a-SiO₂ with 4.1 F/nm², reaction HfCl4 → HfCl3* + Cl* (opening one of the surface's Si-O bonds), 1.45 nm² slab cell, gas phase at 10 Pa | transition-state theory on rev-vdW-DF2//r2SCAN+rVV10 (remark: this method missed its lab check on sticking probabilities; one patch of a glass that a learned potential made; the product can fall back, so it assumes a further step that takes 1 s; the slab has a lower form; with estimated vibrations) | log10 of the net rate per site in s⁻¹, ignoring competing reactions (150 °C): -9.6 | log10 of the net rate per site in s⁻¹, ignoring competing reactions (250 °C): -9.6 | log10 of the net rate per site in s⁻¹, ignoring competing reactions (350 °C): -10.2 | log10 of the net rate per site in s⁻¹, ignoring competing reactions (450 °C): -10.6